4H-silicon carbide, defect pair of O on the C site and Ti on the Si site, 4H polytype, charge +2, on the C site with 4 Si at 1.88 to 1.90 Å and the Si site with 4 C at 1.88 to 1.89 Å, atom: O with 3 Si at 1.95 to 1.97 Å and 1 Ti at 2.05 Å, part of the defect; HSE06 ΔSCF on r2SCAN geometries (remark: such values missed their lab check); O 1s binding energy minus that of oxygen substituting for carbon in charge state +2: 0.07 eV
Ru (ruthenium metal) (Fm-3m, #225), relaxed [100] tensile loading at a fixed hydrostatic pressure of 4 GPa, with the pressurized crystal as the stress and strain reference; r²SCAN; minimum eigenvalue of the acoustic tensor at 5% tensile strain: 126.3 GPa